{"formula": "Mg2O2S3Zn3", "sg": "P1, no. 1", "xc": "r2SCAN+D3(BJ)-ATM", "formation energy referenced to the C2 phases of Mg2Zn3O5 and Mg2Zn3S5 [meV atom⁻¹]": 26.74}